Simulation summary

compound	functional	remark	thermochemical threshold Eth(0 K) [eV]
gas-phase dissociative electron attachment e⁻ + TiCl3(NEtMe) → TiCl3 + NEtMe⁻	PBE0-D3(BJ)//ωB97X-D3(BJ)	not checked against measurements	2.51
gas-phase dissociative ionization e⁻ + TeCl(NMe2) → Te(NMe2) + Cl⁺ + 2 e⁻	CCSD(T)//ωB97X-D3(BJ)	not checked against measurements	15.64